Relaxed structures from a DFT study of Ga on P's site at the P core of the 30° Shockley partial in InP (F-43m)

They can include metastable forms and reference structures, such as a clean host or a free molecule. Learned potentials proposed many of the starting structures, and made any amorphous part.

The defect in the dipole's cell (GaIn288P287, charge -1, net moment 1 μB), relaxed in r2SCAN:
576
Lattice="22.3452 -20.4671 0.9988 21.172 20.4671 -0.9253 0 0 16.707" pbc="T T T"
P 13.01 9.803 -0.408
In 27.546 7.214 -0.253
P 27.511 9.767 -0.252
In 15.439 10.637 -0.276
In 29.907 10.636 -0.334
P 17.89 6.383 -0.23
P 25.138 6.37 -0.195
In 20.308 7.225 -0.192
P 20.288 9.783 -0.205
In 22.702 10.634 -0.2
P 15.473 13.198 -0.248
P 22.712 13.191 -0.158
In 17.899 14.045 -0.169
In 25.122 14.052 -0.194
In 25.211 3.816 -0.136
P 17.975 16.601 -0.074
P 25.173 16.608 -0.111
In 20.401 17.47 -0.052
In 15.771 0.419 0.018
In 22.929 0.413 0.021
P 13.416 -0.489 0.109
In 27.994 -2.977 0.234
In 13.496 -3.047 0.304
P 30.53 -7.219 0.39
P 32.978 -3.737 0.368
In 11.188 -6.594 0.512
In 32.951 -6.316 0.482
P 11.207 -4.105 0.522
P 8.739 -7.298 0.629
In 6.404 -2.968 0.721
In 35.42 -2.928 0.851
P 6.453 -0.4 0.86
In 4.107 0.457 1
P 42.967 -0.438 1.104
In 40.573 0.423 1.171
P 35.621 -0.397 1.283
P 4.405 3.006 1.255
In 6.843 3.87 1.332
P 6.915 6.425 1.433
In 35.928 3.877 1.522
P 35.972 6.426 1.562
In 9.361 7.218 1.611
P 11.87 2.914 1.704
P 33.521 3.121 1.692
In 31.145 7.278 1.707
P 31.13 9.82 1.737
In 11.797 10.681 1.662
In 14.276 3.818 1.834
P 14.239 6.381 1.758
P 28.759 6.38 1.83
In 16.663 7.225 1.848
P 16.655 9.785 1.823
In 26.312 10.626 1.842
P 9.937 -0.669 1.859
P 19.172 2.973 1.948
In 28.822 3.822 1.889
P 21.52 6.374 1.903
In 23.932 7.221 1.894
P 23.903 9.777 1.886
In 19.076 10.633 1.881
P 19.099 13.191 1.922
P 26.307 13.179 1.881
In 21.515 14.047 1.938
P 31.262 -0.453 1.978
P 26.422 2.968 1.956
In 21.585 3.819 1.965
P 21.581 16.605 2.032
In 23.998 17.471 1.998
P 24.168 -0.441 2.106
In 19.317 0.421 2.12
In 26.569 0.415 2.069
P 16.915 -0.431 2.164
In 12.193 0.393 2.176
P 19.532 -17.484 2.301
In 21.94 -16.62 2.254
P 22.008 -14.061 2.338
In 24.424 -13.208 2.344
In 21.991 -6.391 2.339
P 21.924 -3.837 2.26
In 17.085 -2.984 2.297
In 24.336 -2.991 2.268
In 33.509 0.656 2.334
In 17.201 -13.197 2.401
P 17.203 -10.643 2.429
P 24.445 -10.648 2.373
In 19.609 -9.794 2.378
In 26.865 -9.799 2.417
P 19.582 -7.239 2.358
P 26.855 -7.24 2.384
P 14.699 -3.853 2.409
P 29.232 -3.834 2.355
In 31.653 -2.949 2.393
In 14.745 -6.408 2.454
In 29.278 -6.39 2.459
In 9.979 -3.122 2.527
P 31.728 -10.672 2.559
In 12.382 -9.848 2.579
P 12.368 -7.31 2.632
P 34.166 -7.211 2.599
In 7.536 -6.434 2.72
In 36.603 -6.397 2.828
P 7.56 -3.89 2.784
P 36.664 -3.838 2.921
In 7.839 0.415 2.874
In 39.113 -3.01 3.02
P 2.983 -0.436 3.103
P 39.374 -0.461 3.241
In 0.596 0.434 3.163
In 36.983 0.368 3.352
P 8.115 2.941 3.389
P 37.101 2.95 3.573
In 10.574 3.726 3.729
P 10.58 6.315 3.722
In 34.778 7.25 3.671
In 32.379 3.98 3.808
P 32.345 6.506 3.799
In 12.996 7.214 3.828
P 13.006 9.79 3.769
In 29.927 10.653 3.836
P 17.884 6.374 3.948
In 27.554 7.234 3.919
P 27.524 9.789 3.922
In 15.432 10.637 3.9
P 15.46 13.201 3.929
P 15.517 2.967 3.959
P 30.033 2.965 3.965
In 17.941 3.816 4.021
In 25.211 3.822 4.036
P 25.148 6.378 3.979
In 20.303 7.222 3.986
P 20.287 9.78 3.971
In 22.702 10.633 3.977
P 22.718 13.192 4.017
In 17.886 14.041 4.012
In 25.13 14.052 3.983
In 30.12 0.387 4.106
P 22.808 2.971 4.06
P 17.953 16.599 4.115
P 25.193 16.612 4.069
In 20.376 17.464 4.128
P 20.568 -0.437 4.195
P 27.728 -0.45 4.195
In 15.664 0.42 4.237
In 22.963 0.419 4.182
P 23.13 -17.473 4.342
In 25.55 -16.61 4.346
In 20.713 -2.988 4.343
In 18.319 -16.632 4.399
P 25.628 -14.05 4.438
In 20.798 -13.21 4.431
P 23.207 -7.241 4.435
In 18.375 -6.396 4.45
P 18.315 -3.842 4.376
P 25.561 -3.842 4.376
In 27.981 -2.991 4.418
P 13.244 -0.443 4.379
P 18.391 -14.069 4.475
In 28.049 -13.188 4.51
P 20.813 -10.65 4.463
P 28.088 -10.628 4.521
In 16.002 -9.805 4.53
In 23.226 -9.798 4.457
P 15.977 -7.254 4.521
In 25.625 -6.397 4.461
P 32.992 -3.726 4.543
In 13.476 -2.995 4.484
P 13.61 -10.679 4.634
In 30.519 -9.788 4.628
P 30.533 -7.214 4.567
In 11.127 -6.391 4.689
In 32.955 -6.308 4.658
P 11.077 -3.816 4.721
P 8.735 -7.264 4.802
In 6.44 -3.003 4.91
In 35.461 -2.971 5.022
P 6.703 -0.439 5.033
In 33.594 0.647 5.132
In 4.278 0.43 5.154
P 42.887 -0.443 5.294
In 40.498 0.425 5.374
P 4.439 2.988 5.42
P 35.841 -0.474 5.486
In 6.878 3.825 5.469
P 6.927 6.39 5.589
In 35.955 3.88 5.68
P 35.984 6.426 5.744
In 9.361 7.21 5.78
In 11.795 10.677 5.836
P 11.831 2.882 5.911
P 33.565 3.096 5.864
P 14.225 6.358 5.939
In 31.14 7.292 5.905
P 31.129 9.834 5.918
In 14.262 3.789 6.022
In 28.811 3.83 6.031
P 28.755 6.388 6.002
In 16.652 7.214 6.023
P 16.649 9.776 5.996
In 26.313 10.622 6.02
P 19.186 2.976 6.121
P 26.414 2.971 6.129
In 21.596 3.822 6.141
P 21.525 6.377 6.078
In 23.937 7.222 6.067
P 23.904 9.777 6.062
In 19.071 10.625 6.056
P 19.098 13.184 6.094
P 26.303 13.174 6.064
In 21.514 14.044 6.111
P 31.467 -0.382 6.181
P 21.578 16.602 6.199
In 23.989 17.477 6.165
P 16.977 -0.44 6.28
P 24.142 -0.442 6.295
In 19.364 0.425 6.266
In 26.533 0.417 6.269
In 21.922 -16.616 6.434
P 21.923 -3.837 6.445
In 24.334 -2.991 6.449
P 19.513 -17.483 6.479
P 21.999 -14.057 6.516
In 24.413 -13.197 6.522
P 24.444 -10.637 6.55
P 19.583 -7.239 6.542
In 21.992 -6.392 6.52
P 14.718 -3.867 6.54
P 29.257 -3.81 6.529
In 17.104 -2.992 6.456
In 17.209 -13.195 6.577
P 17.207 -10.642 6.613
In 19.612 -9.794 6.558
In 26.864 -9.785 6.599
P 26.863 -7.226 6.562
In 14.762 -6.42 6.61
In 29.288 -6.371 6.634
In 31.682 -2.905 6.569
In 12.1 0.393 6.554
P 31.727 -10.68 6.733
In 12.381 -9.845 6.711
P 12.372 -7.302 6.714
P 34.163 -7.215 6.775
In 7.535 -6.452 6.912
In 9.934 -3.117 6.924
In 36.598 -6.402 7.018
P 7.53 -3.906 7.007
P 36.651 -3.845 7.129
In 39.093 -2.997 7.21
P 2.996 -0.426 7.205
In 7.678 0.443 7.245
In 0.605 0.436 7.287
P 39.314 -0.445 7.464
In 36.922 0.446 7.608
P 8.086 2.967 7.583
P 9.931 -0.638 7.749
P 37.101 3 7.766
In 34.767 7.26 7.842
In 10.558 3.743 7.931
P 10.571 6.326 7.9
P 13.005 9.792 7.945
In 32.364 3.896 7.955
P 32.353 6.448 7.964
In 12.993 7.217 8.005
In 29.913 10.642 8.019
P 15.55 2.974 8.133
P 29.995 2.999 8.13
P 17.893 6.388 8.123
In 27.55 7.219 8.1
P 20.286 9.783 8.148
P 27.516 9.774 8.101
In 15.435 10.631 8.077
P 15.47 13.192 8.105
In 30.173 0.452 8.21
P 22.809 2.969 8.241
In 17.962 3.835 8.192
In 25.215 3.82 8.217
P 25.142 6.375 8.159
In 20.311 7.228 8.161
In 22.701 10.63 8.154
P 22.705 13.186 8.196
In 17.895 14.041 8.185
In 25.113 14.038 8.163
P 25.137 16.593 8.248
P 27.778 -0.432 8.342
P 17.97 16.598 8.281
In 20.395 17.468 8.305
P 20.541 -0.432 8.389
In 15.855 0.439 8.379
In 22.941 0.416 8.374
P 23.135 -17.473 8.507
In 25.559 -16.611 8.505
In 20.704 -2.984 8.522
P 13.521 -0.486 8.482
In 18.33 -16.622 8.586
P 25.628 -14.052 8.603
In 20.799 -13.205 8.613
P 20.818 -10.646 8.643
In 23.229 -9.793 8.637
P 23.213 -7.236 8.613
In 18.366 -6.393 8.629
In 25.629 -6.385 8.637
P 18.302 -3.837 8.558
P 25.572 -3.83 8.551
In 13.553 -3.043 8.649
In 27.994 -2.975 8.587
P 18.394 -14.062 8.657
In 28.057 -13.214 8.67
P 28.088 -10.646 8.691
In 15.989 -9.804 8.707
P 15.964 -7.248 8.702
P 30.528 -7.219 8.742
P 32.977 -3.738 8.721
P 13.586 -10.656 8.801
In 30.515 -9.792 8.799
In 11.185 -6.579 8.845
In 32.95 -6.317 8.835
P 11.234 -4.064 8.853
P 8.741 -7.285 8.983
In 6.358 -3.006 9.107
In 35.42 -2.929 9.204
P 6.396 -0.442 9.242
In 4.063 0.469 9.358
P 42.957 -0.44 9.461
In 40.566 0.423 9.526
P 35.621 -0.398 9.637
P 4.407 3.008 9.604
In 6.862 3.835 9.664
P 6.918 6.397 9.773
In 35.928 3.876 9.876
P 35.973 6.425 9.917
P 9.976 -0.648 9.996
P 33.521 3.121 10.045
In 9.354 7.221 9.959
In 11.795 10.679 10.014
P 11.887 2.924 10.06
P 14.242 6.385 10.111
In 31.146 7.279 10.059
P 31.133 9.822 10.088
In 14.296 3.825 10.189
In 28.823 3.823 10.243
P 28.76 6.382 10.183
In 16.667 7.229 10.202
In 23.936 7.226 10.248
P 16.656 9.788 10.176
P 23.907 9.781 10.239
In 19.077 10.634 10.235
In 26.316 10.63 10.198
P 26.313 13.185 10.237
P 31.261 -0.453 10.331
P 19.182 2.977 10.301
P 26.423 2.97 10.311
In 21.593 3.824 10.319
P 21.525 6.379 10.255
P 19.098 13.192 10.276
In 21.515 14.047 10.295
In 26.571 0.416 10.425
P 21.577 16.604 10.389
In 23.993 17.472 10.367
P 16.955 -0.429 10.524
P 24.17 -0.438 10.464
In 12.247 0.408 10.482
In 19.349 0.427 10.48
In 21.934 -16.618 10.608
P 21.926 -3.835 10.618
In 17.105 -2.984 10.649
In 24.338 -2.988 10.624
P 19.528 -17.484 10.656
P 22.004 -14.059 10.692
In 24.418 -13.205 10.697
P 24.443 -10.645 10.726
In 19.609 -9.794 10.733
P 19.584 -7.239 10.716
P 26.853 -7.235 10.736
In 21.993 -6.39 10.695
P 29.231 -3.833 10.709
In 31.652 -2.949 10.746
In 33.508 0.655 10.688
In 17.201 -13.197 10.756
P 17.204 -10.644 10.786
In 26.861 -9.793 10.766
In 14.758 -6.413 10.801
In 29.277 -6.389 10.811
P 14.72 -3.857 10.759
In 9.979 -3.122 10.844
P 31.725 -10.671 10.908
In 12.384 -9.847 10.916
P 12.375 -7.307 10.953
P 34.165 -7.213 10.951
In 7.544 -6.429 11.085
P 7.566 -3.878 11.147
In 36.602 -6.398 11.181
In 7.819 0.423 11.182
P 36.663 -3.839 11.275
In 39.112 -3.01 11.376
P 2.97 -0.435 11.462
In 0.586 0.436 11.52
P 39.372 -0.461 11.597
In 36.981 0.369 11.708
P 8.137 2.939 11.734
P 37.1 2.952 11.929
In 34.776 7.257 12.022
In 10.593 3.756 12.083
P 10.58 6.338 12.066
P 13.008 9.798 12.121
In 32.379 3.981 12.161
P 32.344 6.508 12.152
In 13.001 7.224 12.181
In 29.926 10.651 12.19
P 15.526 2.975 12.314
P 30.033 2.965 12.318
P 17.889 6.379 12.302
P 25.148 6.377 12.334
In 20.308 7.225 12.339
In 27.554 7.233 12.273
P 20.291 9.784 12.324
P 27.523 9.787 12.277
In 15.435 10.642 12.254
In 22.706 10.638 12.331
P 15.461 13.205 12.283
In 25.138 14.06 12.343
P 22.808 2.971 12.416
In 17.95 3.82 12.374
In 25.211 3.822 12.391
P 22.726 13.197 12.371
In 17.888 14.044 12.367
P 25.215 16.621 12.424
In 22.964 0.419 12.543
In 30.12 0.387 12.46
P 17.954 16.601 12.47
In 20.377 17.466 12.487
P 20.571 -0.436 12.563
P 27.728 -0.45 12.551
In 15.67 0.426 12.572
P 23.129 -17.471 12.693
In 25.549 -16.607 12.698
P 18.313 -3.84 12.738
P 25.561 -3.841 12.731
In 20.712 -2.988 12.701
P 13.249 -0.439 12.686
In 18.318 -16.631 12.754
P 18.39 -14.068 12.831
P 25.627 -14.047 12.787
In 20.797 -13.209 12.788
In 28.048 -13.184 12.843
P 20.813 -10.649 12.82
In 23.226 -9.798 12.812
P 23.206 -7.24 12.791
In 18.373 -6.394 12.806
In 25.624 -6.396 12.816
In 13.472 -3 12.822
In 27.981 -2.991 12.772
P 28.087 -10.625 12.864
In 16 -9.802 12.885
P 15.974 -7.251 12.879
P 30.533 -7.213 12.919
P 32.992 -3.725 12.895
P 13.605 -10.67 12.981
In 30.519 -9.786 12.979
In 11.133 -6.408 13.014
In 32.955 -6.308 13.01
P 11.089 -3.848 13.016
P 8.738 -7.27 13.158
In 6.469 -2.983 13.3
In 35.46 -2.97 13.375
P 6.735 -0.415 13.375
In 4.302 0.432 13.494
In 33.594 0.649 13.486
P 42.887 -0.441 13.653
In 40.498 0.426 13.73
P 35.84 -0.473 13.841
P 4.441 2.993 13.766
In 6.869 3.861 13.796
P 6.927 6.421 13.923
In 35.953 3.886 14.034
P 35.98 6.433 14.098
In 9.366 7.221 14.134
P 11.85 2.95 14.238
P 33.565 3.098 14.218
In 11.797 10.683 14.19
P 14.238 6.386 14.292
In 31.139 7.291 14.258
P 16.657 9.789 14.349
P 31.128 9.831 14.272
In 14.277 3.821 14.374
In 28.811 3.828 14.385
P 21.522 6.374 14.432
P 28.754 6.386 14.356
In 16.663 7.229 14.377
In 23.934 7.219 14.422
P 23.902 9.774 14.416
In 19.079 10.633 14.41
In 26.311 10.62 14.374
P 19.105 13.191 14.448
P 26.306 13.17 14.419
P 31.467 -0.382 14.535
P 19.18 2.974 14.478
P 26.413 2.969 14.484
In 21.591 3.819 14.496
In 21.521 14.05 14.465
In 24.006 17.483 14.521
P 16.945 -0.439 14.638
In 19.34 0.422 14.624
In 26.532 0.416 14.625
P 21.591 16.607 14.552
P 24.142 -0.444 14.654
P 19.515 -17.481 14.833
In 21.925 -16.616 14.788
P 21.921 -3.838 14.803
In 17.082 -2.992 14.81
In 24.332 -2.993 14.805
In 12.018 0.426 14.788
P 22.002 -14.057 14.87
In 17.207 -13.192 14.932
In 24.417 -13.197 14.876
P 24.446 -10.638 14.903
In 19.609 -9.792 14.913
In 26.867 -9.788 14.949
P 19.579 -7.237 14.899
P 26.865 -7.228 14.914
In 21.989 -6.393 14.876
P 14.694 -3.857 14.899
P 29.258 -3.811 14.883
In 31.682 -2.905 14.923
P 17.203 -10.639 14.969
In 14.748 -6.41 14.964
In 29.29 -6.373 14.988
P 31.73 -10.67 15.085
In 12.378 -9.838 15.063
P 12.361 -7.298 15.065
P 34.164 -7.21 15.128
In 10.021 -3.057 15.232
In 7.536 -6.442 15.269
In 36.6 -6.399 15.372
P 7.592 -3.912 15.357
P 36.652 -3.843 15.482
In 39.093 -2.995 15.564
P 3.017 -0.42 15.552
In 0.623 0.437 15.639
In 7.767 0.575 15.564
P 39.314 -0.443 15.819
P 8.054 3.094 15.936
In 36.923 0.449 15.962
P 37.102 3.002 16.118
Ga 9.95 -0.645 16.151
In 34.763 7.268 16.198
In 10.552 3.756 16.27
In 32.364 3.897 16.309
P 10.579 6.342 16.254
P 32.352 6.449 16.318
In 12.996 7.229 16.359
P 15.533 2.968 16.486
P 29.996 2.998 16.483
In 17.947 3.826 16.547
In 30.174 0.452 16.564
P 22.804 2.966 16.596
P 20.525 -0.434 16.743
P 27.78 -0.434 16.696
P 23.142 -17.472 16.859
In 18.331 -16.621 16.939
In 25.567 -16.612 16.86
P 18.287 -3.834 16.913
P 25.574 -3.834 16.905
In 20.691 -2.986 16.876
P 18.395 -14.061 17.01
P 25.634 -14.052 16.956
In 20.802 -13.206 16.967
In 28.061 -13.21 17.021
P 20.819 -10.647 16.996
P 28.091 -10.643 17.044
In 23.231 -9.796 16.991
P 23.214 -7.238 16.966
In 18.356 -6.39 16.984
In 25.631 -6.39 16.991
In 15.983 -9.797 17.062
P 15.951 -7.241 17.057
P 13.578 -10.646 17.159
In 30.518 -9.792 17.156
